Q: What does LDA on r²SCAN+rVV10 geometries give for a free-standing (001) film of 6 cation layers cut from monoclinic (P21/c) HfO2 (2×1 cell, bare, doped with 1 La for Hf and 1 F for O per 53 Å² cell, dopants in the second cation layer) (remark: not checked against measurements; includes a lasting rearrangement of the host)?
A: The energy of solution of La from hexagonal La2O3 and HF, releasing monoclinic HfO2 and H2O is -0.541 eV per La and the ΔE_vac(doped) − ΔE_vac(undoped) with ΔE_vac taken as dopant-side face minus far face is 0.19 eV.

Task: estimate the PBEsol on r²SCAN+rVV10 geometries result for a free-standing (010) slab of polar orthorhombic (Pca21) ZrO2 with 6 cation layers (c-polar, 2×1 surface cell (54 Å²), clean faces, 2 La_Zr + 1 V_O, in the middle of the film) (remark: not checked against measurements; the doped film is only metastable).
Answer: La dopant formation energy with hexagonal La2O3 as source and monoclinic ZrO2 as sink -0.093 eV per La and magnitude of the doping-induced change in the vacuum-level step 0.57 eV

Task: estimate the r²SCAN+rVV10 result for a free-standing (10-10) film of 6 cation layers cut from wurtzite (P63mc) AlN (3×2 cell, bare, doped with 1 La for Al per 92 Å² cell, dopants in the outermost cation layer) (remark: not checked against measurements).
Answer: solution energy (taking up rock-salt LaN and giving off wurtzite AlN) -1.291 eV per La and ΔE_vac(doped) − ΔE_vac(undoped) with ΔE_vac taken as dopant-side face minus far face -1.10 eV